First-principles data

According to PBEsol, K2CaGe2S4 (C2/m) (remark: doubtful) has an average high-frequency dielectric constant of 6.979 and an isotropically averaged refractive index n(λ → ∞) of 2.642.
At the r2SCAN+D3(BJ)-ATM level, orthorhombic Br4 O4 Sc3 V1 (Fmm2) (at a pressure of 6 GPa) shows a net magnetic moment μ of 0.17 Bohr magnetons per atom.